First-principles data

Crystal	Theory	Energy from the start [eV]
Si: silicon with 1 As and 1 B added, and 3 Si removed, structure 9d86e5	PBEsol	-0.30
HfO2: monoclinic HfO2 with 2 Al and 2 H added, and 2 Hf and 1 O removed, in charge state +2, structure 479ea7	PBEsol	0.27
SiO2: α-quartz with 2 O removed, structure 2c0060	PBEsol	-0.02